Calculated properties

Task: estimate the ωB97X-D3(BJ) result for the ligand-exchange pathway from ScBr3 + GeH4 to ScHBr2 + GeH3Br in the gas phase.
Answer: first reactant's reacting Sc–Br bond length 2.41 Å, Mayer bond index for the Sc-Br bond that reacts in the first reactant 1.12, Sc Hirshfeld charge (first reactant) 0.59 e, R_Ge–H (reacting bond in reactant 2) 1.53 Å, MBO(Ge–H) for the reacting bond in the second reactant 0.96 and net atomic charge of Ge in the second reactant from Hirshfeld analysis 0.24 e